Si: the Si(001) surface with 1 B, 2 Cl and 1 H added, structure 5feb51 by r²SCAN => ΔE vs. initial structure 0.40 eV